First-principles data

monoclinic ordered Sc1.5Al1.5NO3 [C2/m, monoclinic], neutral point defect V_{N}, 28-atom supercell; RS-DDH; theoretical energy separation between the highest filled and lowest empty states: 1.315 eV; net spin magnetisation per cell: 1 μ_B; largest atomic spin magnetic moment: 0.188 μ_B
orthorhombic RaPdO2 [Cmcm, orthorhombic], point defect N_{O}, 1 out of 16; mBEEF; theoretical energy separation between the highest filled and lowest empty states: 0.508 eV
monoclinic HfSn3S2Se6 [Pm, monoclinic], point defect Cl_{S} (next to 3 Sn), 1 out of 8; r2SCAN+D3(BJ); theoretical energy separation between the highest filled and lowest empty states: 0.000 eV
rhombohedral Si15Cl [R-3m, rhombohedral], dopants close together; PBEsol; theoretical energy separation between the highest filled and lowest empty states: 0.000 eV
triclinic ordered In0.25Ga0.75Te0.25Se0.75 [P1, triclinic], point defect P_{Se} (site 6 of 6), 1 out of 12; LDA; theoretical energy separation between the highest filled and lowest empty states: 0.000 eV
2H-molybdenum diselenide, point defect Ru_{Mo}, 1 out of 8; HSE06+D3(BJ); theoretical energy separation between the highest filled and lowest empty states: 0.000 eV; net spin magnetisation per cell: 2 μ_B; largest atomic spin magnetic moment: 0.806 μ_B
HgZn3S3Te [Cm], neutral Hg vacancy, 32-atom cell; HSE06; theoretical energy separation between the highest filled and lowest empty states: 0.000 eV
stannite-type copper zinc germanium sulfide, point defect Co_{Cu}, 1 out of 10; DD-r2SCANH; theoretical energy separation between the highest filled and lowest empty states: 0.878 eV; net spin magnetisation per cell: 2 μ_B; largest atomic spin magnetic moment: 1.880 μ_B